Computed values

## gas-phase dissociation nBuNH2 → CH3CH2CH2CH2NH + H, parent molecule: butylamine
B2GP-PLYP-D3(BJ)//ωB97X-D3(BJ) results
remark: not checked against measurements
dissociation energy at 0 K: 4.12 eV

## H2 adsorbed on Ru(0001) precovered with 2.0 tmm per nm², 1.02 nm² cell, tmm: trimethylenemethane
rev-vdW-DF2 results
remark: this method missed its lab check on clean surfaces
E_ad (negative = bound): -0.42 eV

## aqueous-phase Si–O bond scission in the SiO₂ cluster model Si(OSiH₃)F₂-OSiH₃ by HF in the presence of acetic acid, microsolvated by 3 additional H2O, c(preassociated etchant) = 1 mol/L, associative path
ωB97M-V/SMD//B3LYP-D4 results
remark: this method missed its lab check
gas-phase ΔE_el part of the activation Gibbs energy at 25 °C: -6.1 kJ/mol
ΔΔG‡_solv (continuum model, 25 °C): -32.5 kJ/mol
zero-point energy contribution to the Gibbs free energy of activation at 25 °C: 12.8 kJ/mol
thermal enthalpy contribution to ΔG‡ at 25 °C: -1.8 kJ/mol
entropic barrier −TΔS‡ at 25 °C: 63.7 kJ/mol

## CaF₂ (No. 225), fluorite structure, uniaxial tension along [111], all other stress components relaxed
DFT (r2SCAN) results
lowest phonon frequency at 7.5% tensile strain (small-supercell wavevectors, translational modes excluded, negative if imaginary): 2.68 THz
lowest phonon frequency at 10% tensile strain (small-supercell wavevectors, translational modes excluded, negative if imaginary): 1.53 THz